Computed values

vdW-DF-cx gives Ge2SnF8 (C2/m, #12) a ΔE_f of -2.41 eV per atom.